First-principles data

solid Ba(C12H26O6)(hfac)2 (C12H26O6 has SMILES COCCOCCOCCOCCOCCOC), molecular crystal, space group C2/c, 4 formula units per primitive cell by rev-vdW-DF2 → mean bond length ⟨d(Ba–O)⟩ 2.832 Å, closest intermolecular F···H contact 2.34 Å, closest intermolecular O···H contact 2.43 Å, shortest intermolecular H···H distance 2.17 Å